* bare Si(100), with buckled dimers (p(2×2)), one impact of a neutral 5 eV F atom, incident along the normal, on a line that passes 1.79 Å from Si at the top and 0.84 Å from Si 1.4 Å below the top, slab at 0 K: r2SCAN+rVV10 on r2SCAN geometries (remark: not checked against measurements; one trajectory, not a mean) lasting energy change (of the relaxed slab holding the F and whatever left it, at rest, over the untouched slab and the free projectile) -0.97 eV
* rearranged form of amorphous SiO2 with F, one impact of a neutral 25 eV Ar atom, incident along the normal, on a line that passes 0.81 Å from F at the top and 1.47 Å from Si 1.3 Å below the top, slab at 0 K: r2SCAN meta-GGA (remark: not checked against measurements; one trajectory, not a mean; a learned potential made the glass) energy of the relaxed post-impact slab and all outgoing species at rest, relative to the initial slab plus the isolated projectile 2.88 eV
* fluorinated monoclinic HfO2(-111), with 18.3 F per nm², one impact of a neutral 15 eV Ar atom, incident along the normal, aimed at a point 0.1 Å from the highest atom, which is F, on a line that passes 0.08 Å from F 1.8 Å above the top and 0.69 Å from Hf at the top, slab at 0 K: PBEsol on r2SCAN geometries (remark: not checked against measurements; one trajectory, not a mean) energy of the relaxed post-impact slab and all outgoing species at rest, relative to the initial slab plus the isolated projectile 1.32 eV
* initially bare Cu(111), after adding 9.1 Cl per nm², one impact of a neutral 50 eV Ar atom, incident along the normal, aimed at a point 0.1 Å from the middle of the widest gap between the top atoms, on a line that passes 0.09 Å from Cu 0.5 Å below the top and 1.39 Å from Cu 2.5 Å below the top, slab at 0 K: r2SCAN meta-GGA (remark: not checked against measurements; the pseudopotentials make the closest collision's repulsion too high; collision chains can meet their periodic images in this cell; one trajectory, not a mean) energy of the relaxed post-impact slab and all outgoing species at rest, relative to the initial slab plus the isolated projectile 4.07 eV
* bare W(100), one impact of a neutral 15 eV He atom, incident along the normal, on a line that passes 1.45 Å from W at the top and 1.35 Å from W 1.5 Å below the top, slab at 0 K: r2SCAN meta-GGA (remark: not checked against measurements; one trajectory, not a mean) lasting energy change (of the relaxed slab holding the He and whatever left it, at rest, over the untouched slab and the free projectile) 6.15 eV
* dimerized Si0.5Ge0.5(100) (2×1) with one Cl adsorbed on every dimer atom, one impact of a neutral 25 eV Ar atom, incident along the normal, on a line that passes 0.53 Å from Cl 2.0 Å above the top and 1.22 Å from Ge at the top, slab at 0 K: PBEsol on r2SCAN geometries (remark: not checked against measurements; one trajectory, not a mean) energy of the relaxed post-impact slab and all outgoing species at rest, relative to the initial slab plus the isolated projectile 3.81 eV